Computed values

IrRu (#51) | revTPSS (remark: doubtful: it includes the strain energy of another functional's geometry) | enthalpy of mixing ΔH_mix with respect to pure P63/mmc ruthenium and P63/mmc iridium: -88.35 meV atom⁻¹
B2 CoGa, 9 GPa | PET-OMAD-S (machine-learned potential) | bulk modulus B_0: 225 GPa
Ba2Cd3Ge (#166) | r2SCAN | mean density of states in a window of roughly ±0.2 eV centred on E_F: 0.644 states/eV per atom | isotropic shear modulus μ (Hill approximation): 18.84 GPa | E_VRH: 48.60 GPa | elastic stiffness coefficient c11: 66.84 GPa | elastic stiffness coefficient c12: 28.17 GPa | elastic stiffness coefficient c13: 26.24 GPa
TaW3 (#71) | PBEsol | mean density of states in a window of roughly ±0.2 eV centred on E_F: 0.353 states/eV per atom | Fermi velocity averaged over the Fermi surface: 8.135 10⁵ m/s | isotropic shear modulus μ (Hill approximation): 132.8 GPa | E_VRH: 346.3 GPa | directionally averaged bare plasma frequency: 6.855 eV | ρ_0λ averaged over transport directions: 10.04 10⁻¹⁶ Ω m²
MgCdS2 (#12) | HSE06 | computed band gap: 2.29 eV
Sr4Zn (#139) | MS-PBEl (remark: doubtful: it includes the strain energy of another functional's geometry) | E_f: -0.02 eV per atom
Cd3ZnO4 (#215), +0.5% equibiaxial strain in (110) | r²SCAN+D3(BJ)-ATM | total energy per atom referenced to zero strain: 0.293 meV atom⁻¹ | average in-plane normal stress (+ tensile, − compressive): 0.635 GPa
Zn3AsBr3 (Pm) | WC | average volume per atom: 27.1 Å³/atom